| Formula | Symmetry | Case | Method | Remark | Calculated band gap E_g [eV] | expt. |
|---|---|---|---|---|---|---|
| MgCu₃Zn₂ | - | (10-10) film, thickness ≈ 11 Å, Pt substituted for the outermost Cu | HSE06 hybrid DFT | - | 0.00 | - |
| CrCo₅(010) slab | Amm2 | 4.9 Å thick film | DFT (PBEsol) | - | 0.00 | - |
| ScGeTaO₆(100) slab | P4₂nm | 4.6 Å thick film | HSE06 hybrid DFT | - | 5.40 | - |
| TaWN₂(112̄0) slab | P3m1 | 4.5 Å thick film | HSE03 | doubtful: the cells may differ in a second way, such as a distortion that only some of them made, so their differences needn't come from the stated change | 0.00 | - |
| In₂AlP₃(110) slab | Cmc2₁ | 11.9 Å thick film | HSE06 hybrid DFT | - | 2.37 | - |
| ZnInSn(110) slab | F4̄3m | 4.6 Å thick film | HISS | - | 0.00 | - |
| TaFePt₂(100) slab | I4/mmm | 7.7 Å thick film | DFT (PBEsol) | - | 0.00 | - |
| InS | R3̄m | - | r2SCAN+D3(BJ) | - | 1.18 | InS (orthorhombic, Pnnm): band gap = 1.9 eV |
| ordered In₀.₅Al₀.₅Se(001) slab | C2/c | 17.2 Å thick film | HSEsol | - | 1.29 | - |
| Ta₂CSe₂ | C2/m | - | DFT-LDA | - | 0.00 | - |
| ZrTaAlC(101̄0) slab | P6₃mc | 13.7 Å thick film | r2SCAN+SOC | - | 0.00 | - |
| LaPtInGa₂ | P4/nmm | - | HSE06 hybrid DFT | - | 0.00 | - |